Calculated properties

Q: What does rev-vdW-DF2 give for CdPbAsCl (space group P3m1) (at 1.5 GPa)?
A: The ΔV/V is -5.104 %.

Q: What does GGA-PBEsol give for PbGeTi2O6 (space group P4/mmm) (at 20 GPa)?
A: The ΔV/V is -8.252 %.

Task: estimate the PBE+D3(BJ) result for trigonal Hf1 S7 Se1 Sn3 (space group P3m1, No. 156) (at 4.5 GPa).
Answer: ΔV/V -9.428 %

Q: What does GGA-PBEsol give for Ni2RuCuAl2 (space group P-4m2) (at 10 GPa)?
A: The ΔV/V is -6.091 %.

Q: What does PBE+D3(BJ) give for β-ZrNCl (at 3 GPa)?
A: The ΔV/V is -5.106 %.

Q: What does GGA-PBEsol give for hexagonal As1 Ni2 Sb1 (space group P-6m2, No. 187) (at 2 GPa)?
A: The ΔV/V is -1.346 %.

Task: estimate the GGA-PBEsol result for trigonal As1 Cd2 Cl1 (space group P3m1, No. 156) (at 3 GPa).
Answer: ΔV/V -13.30 %

Task: estimate the GGA-PBE result for Ge5Si3 (space group P3m1) (at 4 GPa).
Answer: ΔV/V -4.872 %

Task: estimate the GGA-PBEsol result for tetragonal Hg1 Pb1 Se1 Te1 (space group P4/mmm, No. 123) (at 4 GPa).
Answer: ΔV/V -6.482 %

Task: estimate the PBE+D3(BJ) result for trigonal S3 Se1 Sn2 (space group P3m1, No. 156) (at 1.5 GPa).
Answer: ΔV/V -4.337 %

Q: What does GGA-PBEsol give for rhombohedral Pb1 Se2 Sn1 (space group R-3m, No. 166) (at 8 GPa)?
A: The ΔV/V is -10.82 %.

Q: What does r²SCAN give for NaAuC2N2 (space group R-3) (at 5 GPa)?
A: The ΔV/V is -13.97 %.

Task: estimate the r²SCAN result for tetragonal S2 Sb2 Te1 (space group I4/mmm, No. 139) (at 3 GPa).
Answer: ΔV/V -5.139 %

Task: estimate the GGA-PBEsol result for trigonal As1 In3 N1 Sb1 (space group P3m1, No. 156) (at 1.5 GPa).
Answer: ΔV/V -2.471 %

Q: What does PBE+D3(BJ) give for hexagonal Al1 B7 P8 (space group P-6m2, No. 187) (at 4 GPa)?
A: The ΔV/V is -9.013 %.

Q: What does GGA-PBE give for trigonal In2 N1 P1 (space group P3m1, No. 156) (at 2 GPa)?
A: The ΔV/V is -2.437 %.